Simulation summary

P-6m2 TaN(10-10) on F-43m ZnSe(110) by r2SCAN+rVV10 (remark: this method failed a lab check: work of separation) => interfacial work of separation 0.344 J/m²
hexagonal AlN(10$\bar{1}$0) grown on marcasite-type OsSb$_2$(101), lattice match 2 by r2SCAN+rVV10 with HSE06 band edges => VBO (AlN − OsSb$_2$) -2.00 eV, CBO (AlN − OsSb$_2$) 2.76 eV
β-Al0.25Ga1.75O3/β-Al1.25In0.25Ga0.5O3 on β-AlIn0.5Ga0.5O3(001) by a dielectric-dependent hybrid with spin–orbit coupling => CBO (β-Al$_{1.25}$In$_{0.25}$Ga$_{0.5}$O$_3$ − β-Al$_{0.25}$Ga$_{1.75}$O$_3$) 0.472 eV, calculated bandgap of β-Al$_{0.25}$Ga$_{1.75}$O$_3$ 5.05 eV, calculated bandgap of β-Al$_{1.25}$In$_{0.25}$Ga$_{0.5}$O$_3$ 5.82 eV
In0.4375Ga0.5625As0.4375Sb0.5625/In0.5Al0.5As0.5Sb0.5 on InAs(001) by HSE06 with spin–orbit coupling => CBO (In$_{0.5}$Al$_{0.5}$As$_{0.5}$Sb$_{0.5}$ − In$_{0.4375}$Ga$_{0.5625}$As$_{0.4375}$Sb$_{0.5625}$) 0.445 eV, VBO (In$_{0.4375}$Ga$_{0.5625}$As$_{0.4375}$Sb$_{0.5625}$ − In$_{0.5}$Al$_{0.5}$As$_{0.5}$Sb$_{0.5}$) 0.290 eV, calculated bandgap of In$_{0.4375}$Ga$_{0.5625}$As$_{0.4375}$Sb$_{0.5625}$ 0.307 eV, calculated bandgap of In$_{0.5}$Al$_{0.5}$As$_{0.5}$Sb$_{0.5}$ 1.04 eV
P-3m1 SrZn2As2(0001) on Fm-3m ZrO2(111) by r2SCAN+rVV10 => interfacial work of separation 0.562 J/m², minimum atom–atom distance between film and substrate 2.04 angstrom, interfacial dipole 0.824 eV
V on Ga$_2$AsP(110) by r2SCAN => interfacial energy γ 0.324 J/m²
hexagonal Mg(10$\bar{1}$1) on top of monoclinic Ga$_2$O$_3$(100) by r2SCAN+rVV10 => minimum atom–atom distance between film and substrate 1.97 angstrom, interfacial dipole 0.0484 eV
Pna21 MgSiN2(010) on R-3m B(01-12) by r2SCAN+rVV10 with HSE06 band edges => VBO (MgSiN$_2$ − B) -2.55 eV, CBO (MgSiN$_2$ − B) 0.981 eV
Hf2Nb4SnC2P3 (P-6m2) by r2SCAN => E$_f$ -1.0 eV per atom
NbC on GaP(001) by r2SCAN with HSE06 band edges (remark: this method failed a lab check: a barrier's change between two contacts on one III–V crystal; this method failed a lab check: a barrier's change between two nitrides or other such compounds on Si or Ge) => φ$_{Bn}$ 1.05 eV, φ$_{Bp}$ 1.18 eV
monolayer PtTe2 on ZrSiTe by r2SCAN+rVV10 => work per unit area to rigidly separate the interface 0.289 J/m², interlayer distance 3.57 angstrom, work function Φ of the contact 4.91 eV, ΔE$_{vac}$ on adding the sheet -0.0470 eV
cubic CdF$_2$(110) contacted by cubic TiIr$_3$(110), lattice match 2 by r2SCAN+rVV10 with HSE06 band edges (remark: this method failed a lab check: a barrier's change between two metals on one substrate) => φ$_{Bn}$ 0.318 eV, φ$_{Bp}$ 4.91 eV
hexagonal BeO(10$\bar{1}$0) on top of cubic PbS(100) by r2SCAN+rVV10 => interfacial work of separation 0.776 J/m², minimum atom–atom distance between film and substrate 2.43 angstrom, interfacial dipole 0.391 eV
KY$_4$CoNi$_2$C$_9$ (Pmn2$_1$) by PBEsol => E$_f$ -0.2 eV per atom
orthorhombic LaInO$_3$(100) on top of orthorhombic BaTiO$_3$(010) by r2SCAN+rVV10 => interfacial work of separation 2.56 J/m², minimum atom–atom distance between film and substrate 2.04 angstrom, interfacial dipole -0.0897 eV
Fm-3m CaS(100) on F-43m CdS(110) by r2SCAN+rVV10 => interfacial work of separation 0.728 J/m², minimum atom–atom distance between film and substrate 2.69 angstrom, interfacial dipole -1.61 eV
junction between InGaAs (In fraction 0.9375) and GaSb (substrate: In$_{0.875}$Al$_{0.125}$As(110)) by HSE06 with spin–orbit coupling => CBO (GaSb − In$_{0.9375}$Ga$_{0.0625}$As) 1.01 eV, VBO (In$_{0.9375}$Ga$_{0.0625}$As − GaSb) -0.665 eV, calculated bandgap of In$_{0.9375}$Ga$_{0.0625}$As 0.333 eV, calculated bandgap of GaSb 0.674 eV
In0.25Al0.3125Ga0.4375N/AlN on Al0.3125Ga0.6875N(0001) by HSE06 with spin–orbit coupling (remark: this method failed a lab check: barrier for holes) => VBO (In$_{0.25}$Al$_{0.3125}$Ga$_{0.4375}$N − AlN) 0.599 eV
Ti3Zr on amorphous Al2O3 by r2SCAN (remark: a learned potential made the glass) => electrode work function (WF) after interface cleavage 3.48 eV, unrelaxed W$_{ad}$ 4.46 J/m²
Fd-3m LaRu2(110) on Pmc21 AlGaN2(100) [wurtzite (11-20)] by r2SCAN+rVV10 => minimum atom–atom distance between film and substrate 2.08 angstrom, interfacial dipole -1.41 eV
AlB2-type hafnium diboride (P6/mmm) by r2SCAN => E$_f$ -1.1 eV per atom [lab value: formation enthalpy = -336.1 kJ/mol (298 K)]
cubic RbF(100) grown on orthorhombic Sc$_2$Se$_3$(001), lattice match 2 by r2SCAN+rVV10 with HSE06 band edges => VBO (RbF − Sc$_2$Se$_3$) -4.37 eV, CBO (RbF − Sc$_2$Se$_3$) 2.12 eV
cubic TiC(100) on top of marcasite-type NiSb$_2$(101) by r2SCAN+rVV10 => interfacial work of separation 0.928 J/m², minimum atom–atom distance between film and substrate 1.96 angstrom, contact potential difference Φ(TiC) − Φ(NiSb$_2$) -0.219 eV
cubic LaSb(100) on top of rock-salt KH(100) by r2SCAN+rVV10 (remark: this method failed a lab check: work of separation) => interfacial work of separation 0.424 J/m²